Calculated properties

crystal  space group  system  functional  remark  result
tetragonal Ba2HCl2F  P4/nmm  -  r2SCAN  -  hole effective mass in the ab plane 5.1 m₀
tetragonal ZnAuPtNb  P4mm  -  r2SCAN  -  position of the reflectivity dip 460 nm; dip reflectance 45 %
tetragonal Pd2NbHf3  P4/mmm  -  r2SCAN  -  Pd quadrupolar coupling magnitude 101 MHz; highest Pd NQR frequency 30.3 MHz
Cs5TaO4F2  Amm2  -  r2SCAN+rVV10  -  average volume per atom 25.6 Å^3/atom
trigonal Fe31Si12  P321  -  r2SCAN  -  orbital-resolved DOS at EF for Fe 3d (eV⁻¹ per Fe atom) 0.72; orbital-resolved DOS at EF for Si 3p (eV⁻¹ per Si atom) 0.25
tetragonal ZnPt6Zr  P4/mmm  -  r2SCAN  -  mean interband ε″ (800–2500 nm) 31
monoclinic VKBrCl6  C2  -  HSE06  -  calculated smallest valence-to-conduction band separation at the same k-point 2.36 eV
tetragonal SnMnCu2Te4  I-42m  -  r2SCAN+rVV10  -  Cu 3d PDOS per atom integrated over occupied states 9.8; occupied Cu 3d band centre relative to the VBM -2.33 eV; Mn 3d PDOS per atom integrated over occupied states 5.4; occupied Mn 3d band centre relative to the VBM -3.60 eV; Sn 5s PDOS per atom integrated over occupied states 1.4; occupied Sn 5s band centre relative to the VBM -8.31 eV
Ag5Se2F2  C2/m  -  r2SCAN  -  B0 52 GPa
orthorhombic AuPtSr2  Amm2  -  r2SCAN  -  orbital-resolved DOS at EF for Sr 4d (eV⁻¹ per Sr atom) 0.37; orbital-resolved DOS at EF for Pt 5d (eV⁻¹ per Pt atom) 0.12; orbital-resolved DOS at EF for Au 5d (eV⁻¹ per Au atom) 0.031
orthorhombic EuSeO3Cl  Pnma  151Eu Mössbauer effect  r2SCAN  -  Eu isomer shift δ (vs. EuF3) 1.1 mm/s
orthorhombic Cu4BaAs2  Cmmm  -  HSE06  -  calculated band gap 0.00 eV
orthorhombic Co2FeScSb2  Pmn2_1  -  HSE06  -  calculated band gap in one spin channel 0.97 eV
rhombohedral Ta2CSe2  R-3m  -  r2SCAN+rVV10  -  ρ × λ (worst axis) 272 ×10⁻¹⁶ Ω m²
NaPbAlF6  P-31c  -  r2SCAN  -  E_form -3.25 eV per atom
tetragonal Pd6Sc2B  P4/mmm  -  r2SCAN  -  small-sphere absorption in water over the 400–700 nm range 14 μm²/μm³; small-sphere absorption in water over the 700–1350 nm range 2.9 μm²/μm³
Mg2HfNi9  R-3m  -  r2SCAN  -  Js 0.21 T; P(EF) -48 %
orthorhombic Ga4AgS7  Pmn2_1  -  r2SCAN+rVV10  -  occupied S 3p band centre relative to the VBM -2.49 eV
orthorhombic SnIrLa2  Cmcm  -  r2SCAN  -  La 5d PDOS per atom integrated over occupied states 2.1; La 5d-band center vs. EF (occupied states) -2.33 eV; La 4f PDOS per atom integrated over occupied states 0.2; La 4f-band center vs. EF (occupied states) -1.99 eV; Ir 5d PDOS per atom integrated over occupied states 8.0; Ir 5d-band center vs. EF (occupied states) -2.71 eV
tetragonal GaAu5Mg  P4/mmm  -  r2SCAN  -  nearest-neighbour bond length d(Au–Ga) 2.61 Å; Au–Au nearest-neighbor distance 2.89 Å; nearest-neighbour bond length d(Mg–Au) 2.89 Å
B19 RhMo  -  -  r2SCAN  -  DOS at the Fermi level 0.74 per eV per atom
monoclinic HoTb2Tl3Se6  C2/m  -  r2SCAN+rVV10 shifted to the HSE06 gap  4f levels left out  calculated excess of the optical onset over the energy gap 1.13 eV; lowest photon energy with direct absorption coefficient α_dir ≥ 10 μm⁻¹ 3.42 eV; α_direct at λ = 589 nm 0.00 per μm; theoretical maximum power conversion efficiency of a 0.5 μm thick solar cell from direct absorption 3.8 %
monoclinic Fe12Ca2As7  Pm  -  r2SCAN  -  orbital-resolved DOS at EF for Ca 3d (eV⁻¹ per Ca atom) 0.14; orbital-resolved DOS at EF for Fe 3d (eV⁻¹ per Fe atom) 0.56; orbital-resolved DOS at EF for As 4s (eV⁻¹ per As atom) 0.011; orbital-resolved DOS at EF for As 4p (eV⁻¹ per As atom) 0.13
monoclinic NaK2BO3  C2  -  HSE06  -  calculated band gap 4.60 eV
monoclinic C12H16FeN2O8  C2/m  -  r2SCAN+rVV10  -  E_form -0.55 eV per atom
orthorhombic Ba3TeO4Cl2  Amm2  -  HSE06  -  calculated band gap 4.71 eV
orthorhombic AlCu6Ge  Pmm2  -  r2SCAN  -  B0 148 GPa
triclinic VTi2AlO6  P1  -  r2SCAN+U  -  shear modulus μ 94.2 GPa; modulus of elasticity 247 GPa; transverse contraction ratio 0.31; crystal density 4.48 g/cc; hydrostatic bulk modulus 215 GPa; elastic anisotropy (universal index) 0.19
monoclinic C5H12BaCl2O11P2  C2/m  -  r2SCAN+rVV10  -  Ba 5p PDOS per atom integrated over occupied states 6.0; occupied Ba 5p band centre relative to the VBM -9.49 eV; H 1s PDOS per atom integrated over occupied states 0.5; occupied H 1s band centre relative to the VBM -5.08 eV; C 2p PDOS per atom integrated over occupied states 2.6; occupied C 2p band centre relative to the VBM -4.84 eV
hexagonal CoFeP  P-62m  -  r2SCAN  -  absorptive part of the interband relative permittivity at 3 eV 17; absorptive part of the interband relative permittivity at 5 eV 7.4
Ca2RuRh3Si4  P-4m2  -  r2SCAN  -  Ru 4d PDOS per atom integrated over occupied states 7.7; Ru 4d-band center vs. EF (occupied states) -2.52 eV; Rh 4d PDOS per atom integrated over occupied states 8.5; Rh 4d-band center vs. EF (occupied states) -3.27 eV; Si 3p PDOS per atom integrated over occupied states 2.9; Si 3p-band center vs. EF (occupied states) -3.68 eV
orthorhombic CaCm2H8  Immm  -  r2SCAN shifted to the HSE06 gap  -  calculated excess of the optical onset over the energy gap 0.76 eV; lowest photon energy with direct absorption coefficient α_dir ≥ 10 μm⁻¹ 1.83 eV; α_direct at λ = 589 nm 15 per μm; theoretical maximum power conversion efficiency of a 0.5 μm thick solar cell from direct absorption 13.2 %